* Be2Zn3S5 in R3m, +1.2% uniaxial strain along [0001]: HSE06 hybrid DFT computed band-gap energy 3.82 eV
* Ge3SnSe2Te2 in P4mm: PET-OMat-S (machine-learned potential) (remark: without LO-TO splitting) highest Γ-point phonon frequency 184 cm-1
* L12 UIn3: DFT (PBEsol) (remark: not the ground state) compression modulus 79 GPa
* AgPd4NiSn2 in Amm2: MACE-MPA-0 (machine-learned potential) E_form -0.33 eV atom⁻¹
* LaIr2GaSi in I4mm: LAK computed band-gap energy 0.00 eV
* pavonite (AgBi3S5), biaxially strained by +3% in the (100) plane: r2SCAN meta-GGA average electron effective mass 0.29 mₑ
* Ba2RuFeO6 in I4/mmm: HSE06 hybrid DFT net spin moment 0.80 μB/atom
* MnCo in Pm-3m, uniaxial strain ε = +3% along [001]: DFT-LDA net spin moment 1.95 μB/atom
* ordered Sc2Al0.5In0.5Si2 in P4/m, under +6.75% shear between [110] and [001]: r2SCAN+rVV10 reflectivity R(λ = 589 nm) 51.74 %, refractive index at 589 nm 3.785, k (589 nm) 2.911, refractive index at 193 nm 1.559, k (193 nm) 2.378
* Sn2TeS6 in P-31m: r2SCAN+D3(BJ) average electron effective mass 0.58 mₑ
* Sc2NaInSe4 in P2/m: SG4 V/N 23.4 Å^3/atom
* Re3TiS4Te4 in R3m: r2SCAN meta-GGA mass per unit volume 7.682 g/cm^3, nearest-neighbor distance averaged over all atoms 2.473 Å, cell length a 7.026 Å, cell parameter along the c axis 18.89 Å, average of the 6 shortest interatomic distances from the Ti site 2.607 Å